formula	system	functional	remark	result
low-density amorphous structure of InGaZnO4 at 5.24 grams per cubic centimetre	H atom (neighbours Zn at 1.68 Å (which has 3 O), Zn at 1.74 Å (4 O); nearest O at 2.38 and 2.44 Å) with the most spin in its sphere at an O vacancy holding two H (charge +1; as two H on metals; the missing O was bonded to 2 In and 2 Zn; nearest metals In at 2.0 Å, In at 2.2 Å, Zn at 2.2 Å, Zn at 2.3 Å and Ga at 3.4 Å)	LAK on r2SCAN geometries	a learned potential made the glass; this form is never the stable one in HSE06	l = 0 component of the spin population in the atom's PAW augmentation sphere 0.157 electrons
amorphous mixed oxide of indium, gallium and zinc in the atomic proportions 2:1:1	In atom (neighbours O at 2.09, 2.13, 2.15, 2.60 and 2.61 Å; nearest metal Zn at 3.04 Å; 2.01 Å from the defect) with the most spin in its sphere at an O vacancy (charge +1; the missing O was bonded to 2 In and 2 Zn; nearest metals Zn at 1.8 Å, Zn at 1.9 Å, In at 2.0 Å, In at 2.4 Å and Ga at 3.7 Å)	r2SCAN	a learned potential made the glass; it may ionize in a larger cell; this form is never the stable one in HSE06	l = 0 component of the spin population in the atom's PAW augmentation sphere 0.062 electrons; atomic p spin population (PAW sphere) 0.033 electrons; d-orbital spin population in the atom's PAW sphere 0.004 electrons
amorphous In-Ga-Zn oxide (In:Ga:Zn = 1:2:1)	Ga atom (neighbours O at 1.94, 1.94, 2.00 and 2.09 Å; nearest metal Zn at 2.90 Å; 1.97 Å from the defect) with the most spin in its sphere at an O vacancy holding two H (charge +1; as H2; the missing O was bonded to 1 In, 1 Ga and 1 Zn; nearest metals Ga at 2.0 Å, Zn at 2.0 Å, In at 2.9 Å, Ga at 3.1 Å and Ga at 3.2 Å)	HSE06 on r2SCAN geometries	a learned potential made the glass; this form is never the stable one in HSE06	l = 0 component of the spin population in the atom's PAW augmentation sphere 0.111 electrons; atomic p spin population (PAW sphere) 0.110 electrons; d-orbital spin population in the atom's PAW sphere 0.009 electrons
glassy Ga2O3	Ga atom (neighbours O at 1.80, 1.84, 1.87 and 1.88 Å; nearest metal Ga at 3.13 Å; 4.11 Å from the defect) at an O vacancy (charge +1; the missing O was bonded to 3 Ga; nearest metals Ga at 1.6 Å, Ga at 2.8 Å, Ga at 2.9 Å, Ga at 3.2 Å and Ga at 3.3 Å)	LAK on r2SCAN geometries	a learned potential made the glass; this form is never the stable one in HSE06	l = 0 component of the spin population in the atom's PAW augmentation sphere 0.007 electrons; atomic p spin population (PAW sphere) 0.006 electrons; d-orbital spin population in the atom's PAW sphere 0.001 electrons
amorphous Ga-Zn mixed oxide with a molar Ga-to-Zn ratio of 1:1	Ga atom (neighbours O at 1.83, 1.88, 1.94 and 2.08 Å; nearest metal Ga at 2.72 Å; 1.84 Å from the defect) at an O vacancy (charge +1; the missing O was bonded to 2 Ga and 1 Zn; nearest metals Ga at 1.6 Å, Ga at 1.8 Å, Zn at 2.5 Å, Ga at 3.0 Å and Zn at 3.3 Å)	r2SCAN	a learned potential made the glass; this form is never the stable one in HSE06	l = 0 component of the spin population in the atom's PAW augmentation sphere 0.021 electrons; atomic p spin population (PAW sphere) 0.043 electrons; d-orbital spin population in the atom's PAW sphere 0.018 electrons
amorphous mixed oxide of indium, gallium and zinc in the atomic proportions 10:1:1	In atom (neighbours O at 2.05, 2.08 and 2.08 Å; nearest metal In at 3.21 Å; 3.77 Å from the defect) with the most spin in its sphere at an O vacancy holding one H (charge 0; as H on metal; the missing O was bonded to 3 In; nearest metals In at 2.1 Å, In at 2.1 Å, In at 3.1 Å, In at 3.7 Å and Ga at 3.7 Å)	HSE06 on r2SCAN geometries	a learned potential made the glass; it may ionize in a larger cell; this form is never the stable one in HSE06	l = 0 component of the spin population in the atom's PAW augmentation sphere 0.186 electrons; atomic p spin population (PAW sphere) 0.068 electrons; d-orbital spin population in the atom's PAW sphere 0.003 electrons
amorphous Ga-Zn mixed oxide with a molar Ga-to-Zn ratio of 2:1	Ga atom (neighbours O at 1.84, 1.86 and 1.88 Å; nearest metal Zn at 2.62 Å; 2.4 Å from the defect) with the most spin in its sphere at an O vacancy holding one H (charge 0; as H on metal; the missing O was bonded to 2 Ga and 1 Zn; nearest metals Zn at 1.8 Å, Ga at 1.8 Å, Ga at 2.4 Å, Ga at 3.0 Å and Ga at 3.3 Å)	HSE06 on r2SCAN geometries	a learned potential made the glass; this form is never the stable one in HSE06	l = 0 component of the spin population in the atom's PAW augmentation sphere 0.094 electrons; atomic p spin population (PAW sphere) 0.100 electrons; d-orbital spin population in the atom's PAW sphere 0.017 electrons
amorphous In-Zn oxide (In:Zn = 1:3)	Zn atom (neighbours O at 1.89, 1.99, 2.06 and 2.09 Å; nearest metal In at 2.99 Å; 3.25 Å from the defect) at an O vacancy holding two H (charge +1; as two H on metals; the missing O was bonded to 2 In and 2 Zn; nearest metals Zn at 1.8 Å, Zn at 2.4 Å, In at 2.5 Å, In at 2.6 Å and Zn at 2.7 Å)	r2SCAN	a learned potential made the glass; the structure isn't a minimum in HSE06; this form is never the stable one in HSE06	l = 0 component of the spin population in the atom's PAW augmentation sphere -0.001 electrons; atomic p spin population (PAW sphere) -0.002 electrons; d-orbital spin population in the atom's PAW sphere 0.004 electrons
amorphous In-Ga-Zn oxide (In:Ga:Zn = 5:1:3)	In atom (neighbours O at 2.05, 2.13, 2.13, 2.14 and 2.33 Å; nearest metal Zn at 2.89 Å; 2.25 Å from the defect) at an O vacancy (charge +1; the missing O was bonded to 3 In and 1 Zn; nearest metals Zn at 1.9 Å, In at 2.1 Å, In at 2.2 Å, In at 2.8 Å and Zn at 3.0 Å)	r2SCAN	a learned potential made the glass; it may ionize in a larger cell; this form is never the stable one in HSE06	l = 0 component of the spin population in the atom's PAW augmentation sphere 0.005 electrons; atomic p spin population (PAW sphere) 0.002 electrons; d-orbital spin population in the atom's PAW sphere 0.002 electrons
amorphous In2O3	In atom (neighbours O at 2.06, 2.08, 2.11 and 2.16 Å; nearest metal In at 3.32 Å; 4.98 Å from the defect) at an O vacancy (charge +1; the missing O was bonded to 4 In; nearest metals In at 2.0 Å, In at 2.2 Å, In at 2.3 Å, In at 2.7 Å and In at 3.4 Å)	r2SCAN	a learned potential made the glass; it may ionize in a larger cell; this form is never the stable one in HSE06	l = 0 component of the spin population in the atom's PAW augmentation sphere 0.005 electrons; atomic p spin population (PAW sphere) 0.002 electrons; d-orbital spin population in the atom's PAW sphere 0.000 electrons
amorphous mixed oxide of indium, gallium and zinc in the atomic proportions 1:1:2	Zn atom (neighbours O at 1.95, 1.98, 2.04 and 2.10 Å; nearest metal Zn at 2.85 Å; 3.1 Å from the defect) at an O vacancy holding one H (charge 0; as H on metal; the missing O was bonded to 1 In and 2 Zn; nearest metals In at 1.6 Å, Zn at 2.2 Å, Zn at 2.4 Å, Zn at 3.1 Å and Ga at 3.4 Å)	HSE06 on r2SCAN geometries	a learned potential made the glass; it may ionize in a larger cell; this form is never the stable one in HSE06	l = 0 component of the spin population in the atom's PAW augmentation sphere 0.001 electrons; atomic p spin population (PAW sphere) 0.000 electrons; d-orbital spin population in the atom's PAW sphere 0.000 electrons
amorphous mixed oxide of indium, gallium and zinc in the atomic proportions 4:2:3	O atom (neighbours Ga at 1.85 Å (which has 4 O), Zn at 1.99 Å (4 O), In at 2.20 Å (5 O), In at 2.54 Å (4 O); 3.18 Å from the defect) at an O vacancy (charge +1; the missing O was bonded to 2 In and 2 Zn; nearest metals In at 1.9 Å, Zn at 2.2 Å, In at 2.3 Å, Zn at 2.6 Å and In at 3.4 Å)	r2SCAN	a learned potential made the glass; this form is never the stable one in HSE06	l = 0 component of the spin population in the atom's PAW augmentation sphere 0.010 electrons; atomic p spin population (PAW sphere) 0.072 electrons
amorphous mixed oxide of indium, gallium and zinc in the atomic proportions 3:1:2	Zn atom (neighbours O at 1.92, 1.95, 2.07 and 2.12 Å; H at 1.79 Å; nearest metal In at 3.12 Å; 1.79 Å from the defect) at interstitial H (charge 0; as H on metal; nearest metals Zn at 1.7 Å, Zn at 1.8 Å, Zn at 3.0 Å, In at 3.6 Å and In at 3.7 Å)	HSE06 on r2SCAN geometries	a learned potential made the glass; the structure isn't a minimum in HSE06; this form is never the stable one in HSE06	l = 0 component of the spin population in the atom's PAW augmentation sphere -0.021 electrons; atomic p spin population (PAW sphere) -0.011 electrons; d-orbital spin population in the atom's PAW sphere 0.104 electrons
amorphous In-Zn mixed oxide with a molar In-to-Zn ratio of 2:1	In atom (neighbours O at 2.07, 2.13, 2.15, 2.23 and 2.24 Å; nearest metal Zn at 3.03 Å; 2.29 Å from the defect) at an O vacancy (charge +1; the missing O was bonded to 3 In; nearest metals In at 1.8 Å, In at 2.3 Å, In at 3.4 Å, In at 3.6 Å and In at 3.7 Å)	LAK on r2SCAN geometries	a learned potential made the glass; it may ionize in a larger cell; this form is never the stable one in HSE06	l = 0 component of the spin population in the atom's PAW augmentation sphere 0.022 electrons; atomic p spin population (PAW sphere) 0.026 electrons; d-orbital spin population in the atom's PAW sphere 0.011 electrons
amorphous mixed oxide of indium, gallium and zinc in the atomic proportions 1:3:2	In atom (neighbours O at 2.00, 2.13, 2.17, 2.19 and 2.21 Å; nearest metal Ga at 3.05 Å; 5.24 Å from the defect) at an O vacancy holding one H (charge 0; as H on metal; the missing O was bonded to 1 In and 2 Ga; nearest metals Ga at 1.6 Å, Ga at 1.9 Å, In at 2.5 Å, Zn at 3.3 Å and In at 3.5 Å)	r2SCAN	a learned potential made the glass; it may ionize in a larger cell; this form is never the stable one in HSE06	l = 0 component of the spin population in the atom's PAW augmentation sphere 0.003 electrons; atomic p spin population (PAW sphere) 0.000 electrons; d-orbital spin population in the atom's PAW sphere 0.001 electrons
amorphous Ga-Zn mixed oxide with a molar Ga-to-Zn ratio of 5:1	Ga atom (neighbours O at 1.84, 1.88 and 1.89 Å; H at 1.86 Å; nearest metal Ga at 2.67 Å; 1.53 Å from the defect) at an O vacancy holding one H (charge 0; as H on metal; the missing O was bonded to 3 Ga; nearest metals Ga at 1.5 Å, Ga at 1.8 Å, Ga at 2.1 Å, Ga at 3.2 Å and Ga at 3.7 Å)	HSE06 on r2SCAN geometries	a learned potential made the glass; this form is never the stable one in HSE06	l = 0 component of the spin population in the atom's PAW augmentation sphere 0.037 electrons; atomic p spin population (PAW sphere) 0.049 electrons; d-orbital spin population in the atom's PAW sphere 0.020 electrons
amorphous mixed oxide of indium, gallium and zinc in the atomic proportions 1:3:6	Zn atom (neighbours O at 1.87, 2.00, 2.12, 2.18 and 2.33 Å; nearest metal Zn at 2.88 Å; 2.84 Å from the defect) at interstitial H (charge 0; as H on metal; nearest metals Zn at 1.7 Å, Zn at 1.7 Å, Ga at 2.8 Å, Zn at 2.8 Å and Zn at 3.1 Å)	r2SCAN	a learned potential made the glass; the structure isn't a minimum in HSE06; this form is never the stable one in HSE06	l = 0 component of the spin population in the atom's PAW augmentation sphere -0.001 electrons; atomic p spin population (PAW sphere) -0.001 electrons; d-orbital spin population in the atom's PAW sphere 0.003 electrons
amorphous mixed oxide of indium, gallium and zinc in the atomic proportions 2:1:2	In atom (neighbours O at 2.07, 2.15, 2.21, 2.23, 2.23 and 2.25 Å; nearest metal Zn at 3.02 Å; 4.19 Å from the defect) at interstitial H (charge 0; as H on metal; nearest metals Zn at 1.7 Å, Zn at 2.8 Å, Ga at 2.9 Å, In at 3.2 Å and In at 3.3 Å)	LAK on r2SCAN geometries	a learned potential made the glass; the structure isn't a minimum in HSE06; this form is never the stable one in HSE06	l = 0 component of the spin population in the atom's PAW augmentation sphere -0.001 electrons; atomic p spin population (PAW sphere) 0.001 electrons; d-orbital spin population in the atom's PAW sphere 0.001 electrons
amorphous In-Zn oxide (In:Zn = 1:1)	O atom (neighbours Zn at 1.94 Å (which has 4 O), Zn at 1.96 Å (4 O), Zn at 2.04 Å (4 O), Zn at 2.05 Å (4 O); H at 2.23 Å; 2.23 Å from the defect) at interstitial H (charge 0; as H on metal; nearest metals Zn at 1.7 Å, In at 2.1 Å, Zn at 2.4 Å, Zn at 2.9 Å and In at 3.0 Å)	HSE06 on r2SCAN geometries	a learned potential made the glass; the structure isn't a minimum in HSE06; this form is never the stable one in HSE06	l = 0 component of the spin population in the atom's PAW augmentation sphere 0.007 electrons; atomic p spin population (PAW sphere) 0.124 electrons
amorphous Ga-Zn mixed oxide with a molar Ga-to-Zn ratio of 1:5	Ga atom (neighbours O at 1.84, 1.85 and 1.85 Å; nearest metal Zn at 3.13 Å; 1.65 Å from the defect) with the most spin in its sphere at an O vacancy (charge +1; the missing O was bonded to 2 Ga and 1 Zn; nearest metals Ga at 1.6 Å, Ga at 1.9 Å, Zn at 2.2 Å, Zn at 3.0 Å and Zn at 3.4 Å)	HSE06 on r2SCAN geometries	a learned potential made the glass; the structure isn't a minimum in HSE06; this form is never the stable one in HSE06	l = 0 component of the spin population in the atom's PAW augmentation sphere 0.059 electrons; atomic p spin population (PAW sphere) 0.091 electrons; d-orbital spin population in the atom's PAW sphere 0.013 electrons
amorphous Ga-Zn mixed oxide with a molar Ga-to-Zn ratio of 1:2	Zn atom (neighbours O at 1.94, 1.98, 2.06 and 2.17 Å; nearest metal Zn at 2.72 Å; 5.45 Å from the defect) at an O vacancy holding one H (charge 0; as H on metal; the missing O was bonded to 1 Ga and 3 Zn; nearest metals Zn at 1.7 Å, Zn at 1.9 Å, Zn at 2.3 Å, Ga at 2.7 Å and Zn at 3.3 Å)	r2SCAN	a learned potential made the glass; this form is never the stable one in HSE06	l = 0 component of the spin population in the atom's PAW augmentation sphere 0.005 electrons; atomic p spin population (PAW sphere) 0.004 electrons; d-orbital spin population in the atom's PAW sphere 0.001 electrons
amorphous mixed oxide of indium, gallium and zinc in the atomic proportions 1:4:1	In atom (neighbours O at 2.03, 2.09, 2.10, 2.19 and 2.29 Å; nearest metal Zn at 3.12 Å; 4.39 Å from the defect) at an O vacancy (charge +1; the missing O was bonded to 3 Ga; nearest metals Ga at 1.8 Å, Ga at 2.4 Å, Ga at 2.8 Å, Ga at 2.9 Å and Ga at 3.1 Å)	HSE06 on r2SCAN geometries	a learned potential made the glass; this form is never the stable one in HSE06	l = 0 component of the spin population in the atom's PAW augmentation sphere 0.002 electrons; atomic p spin population (PAW sphere) 0.002 electrons; d-orbital spin population in the atom's PAW sphere 0.001 electrons
amorphous In-Ga mixed oxide with a molar In-to-Ga ratio of 1:5	O atom (neighbours Ga at 1.84 Å (which has 4 O), Ga at 1.86 Å (4 O), In at 2.39 Å (4 O); 4.26 Å from the defect) at an O vacancy holding one H (charge 0; as H on metal; the missing O was bonded to 3 Ga; nearest metals Ga at 1.8 Å, Ga at 1.8 Å, Ga at 2.4 Å, Ga at 3.4 Å and Ga at 3.5 Å)	r2SCAN	a learned potential made the glass; this form is never the stable one in HSE06	l = 0 component of the spin population in the atom's PAW augmentation sphere 0.010 electrons; atomic p spin population (PAW sphere) 0.050 electrons
amorphous mixed oxide of indium, gallium and zinc in the atomic proportions 5:1:6	H atom (neighbours Zn at 1.63 Å (which has 3 O), Zn at 1.76 Å (4 O); nearest O at 2.37 and 2.42 Å) at interstitial H (charge 0; as H on metal; nearest metals Zn at 1.6 Å, Zn at 1.8 Å, Zn at 2.4 Å, Zn at 3.2 Å and Zn at 3.3 Å)	LAK on r2SCAN geometries	a learned potential made the glass; the structure isn't a minimum in HSE06; this form is never the stable one in HSE06	l = 0 component of the spin population in the atom's PAW augmentation sphere 0.076 electrons
amorphous In-Zn mixed oxide with a molar In-to-Zn ratio of 1:2	O atom (neighbours Zn at 1.96 Å (which has 4 O), Zn at 2.02 Å (4 O), Zn at 2.02 Å (5 O), In at 2.16 Å (5 O); 2.48 Å from the defect) at interstitial H (charge 0; as H on metal; nearest metals Zn at 1.7 Å, In at 2.1 Å, In at 2.5 Å, Zn at 2.9 Å and Zn at 3.0 Å)	r2SCAN	a learned potential made the glass; the structure isn't a minimum in HSE06; this form is never the stable one in HSE06	l = 0 component of the spin population in the atom's PAW augmentation sphere 0.003 electrons; atomic p spin population (PAW sphere) 0.122 electrons
amorphous In-Ga mixed oxide with a molar In-to-Ga ratio of 1:1	In atom (neighbours O at 2.03, 2.05, 2.13 and 2.17 Å; nearest metal Ga at 3.29 Å; 4.56 Å from the defect) at an O vacancy holding two H (charge +1; as H2; the missing O was bonded to 3 Ga; nearest metals Ga at 1.8 Å, Ga at 2.2 Å, Ga at 2.3 Å, Ga at 3.3 Å and In at 3.4 Å)	LAK on r2SCAN geometries	a learned potential made the glass; it may ionize in a larger cell; this form is never the stable one in HSE06	l = 0 component of the spin population in the atom's PAW augmentation sphere 0.002 electrons; atomic p spin population (PAW sphere) 0.000 electrons; d-orbital spin population in the atom's PAW sphere 0.000 electrons
amorphous In-Ga mixed oxide with a molar In-to-Ga ratio of 2:1	Ga atom (neighbours O at 1.82, 1.86 and 1.88 Å; nearest metal In at 3.25 Å; 2.13 Å from the defect) with the most spin in its sphere at an O vacancy (charge +1; the missing O was bonded to 1 In and 2 Ga; nearest metals Ga at 2.1 Å, Ga at 2.5 Å, In at 2.6 Å, In at 3.3 Å and Ga at 3.3 Å)	LAK on r2SCAN geometries	a learned potential made the glass; it may ionize in a larger cell; this form is never the stable one in HSE06	l = 0 component of the spin population in the atom's PAW augmentation sphere 0.122 electrons; atomic p spin population (PAW sphere) 0.098 electrons; d-orbital spin population in the atom's PAW sphere -0.001 electrons
amorphous In-Ga-Zn oxide (In:Ga:Zn = 1:1:4)	O atom (neighbours Ga at 1.87 Å (which has 3 O), Zn at 2.02 Å (4 O), Zn at 2.03 Å (4 O), In at 2.16 Å (5 O); 2.84 Å from the defect) at an O vacancy holding one H (charge 0; as H on metal; the missing O was bonded to 1 Ga and 2 Zn; nearest metals Ga at 1.8 Å, Zn at 1.9 Å, Zn at 2.1 Å, Zn at 3.2 Å and Zn at 3.2 Å)	r2SCAN	a learned potential made the glass; this form is never the stable one in HSE06	l = 0 component of the spin population in the atom's PAW augmentation sphere 0.004 electrons; atomic p spin population (PAW sphere) 0.039 electrons
amorphous In-Ga-Zn oxide (In:Ga:Zn = 3:1:1)	O atom (neighbours In at 2.01 Å (which has 5 O), In at 2.04 Å (3 O), In at 2.11 Å (6 O); 2.74 Å from the defect) at an O vacancy holding one H (charge 0; as H on metal; the missing O was bonded to 4 In; nearest metals In at 2.1 Å, In at 2.1 Å, In at 2.6 Å, In at 2.6 Å and In at 2.9 Å)	r2SCAN	a learned potential made the glass; it may ionize in a larger cell; this form is never the stable one in HSE06	l = 0 component of the spin population in the atom's PAW augmentation sphere 0.003 electrons; atomic p spin population (PAW sphere) 0.063 electrons
amorphous mixed oxide of indium, gallium and zinc in the atomic proportions 2:3:1	O atom (neighbours Zn at 1.97 Å (which has 4 O), In at 2.13 Å (5 O), In at 2.25 Å (6 O), In at 2.49 Å (4 O); 2.1 Å from the defect) at an O vacancy (charge +1; the missing O was bonded to 2 In and 1 Ga; nearest metals In at 1.7 Å, Ga at 1.8 Å, In at 2.5 Å, Ga at 2.9 Å and Zn at 3.0 Å)	r2SCAN	a learned potential made the glass; this form is never the stable one in HSE06	l = 0 component of the spin population in the atom's PAW augmentation sphere 0.009 electrons; atomic p spin population (PAW sphere) 0.069 electrons
amorphous In-Ga mixed oxide with a molar In-to-Ga ratio of 1:2	O atom (neighbours Ga at 1.94 Å (which has 5 O), Ga at 2.10 Å (6 O), In at 2.25 Å (5 O), In at 2.28 Å (3 O); 2.38 Å from the defect) at an O vacancy holding one H (charge 0; as H on metal; the missing O was bonded to 2 In and 1 Ga; nearest metals Ga at 1.8 Å, In at 2.2 Å, In at 2.3 Å, Ga at 3.0 Å and Ga at 3.4 Å)	LAK on r2SCAN geometries	a learned potential made the glass; this form is never the stable one in HSE06	l = 0 component of the spin population in the atom's PAW augmentation sphere 0.003 electrons; atomic p spin population (PAW sphere) 0.043 electrons